Simulation summary

| crystal | symmetry | case | functional | energy relative to the unstrained cell [meV/atom] | mean in-plane stress, positive in tension [GPa] |
|---|---|---|---|---|---|
| W$_2$Rh$_2$C | R$\bar{3}$m | (0001) in-plane biaxial strain of -2.25%, no out-of-plane cell relaxation | PET-OMAD-S (machine-learned potential) | 28.26 | -16.53 |